With HISS, we obtain for a C DB with three Si nearest neighbours near the interface of SiO$_2$/4H-SiC, polar faces (0.8 Å into the 4H-SiC from interface 2, the C face, (000-1), of 4H-SiC against SiO2, total charge 0, reaction: C-H + H2O → C-OH + H2) (remark: one path at one site in one model; an end point may not be fully relaxed; not checked against measurements) an E(initial) w.r.t. isolated passivated site (q = 0) + gas-phase H$_2$O of 1.01 eV.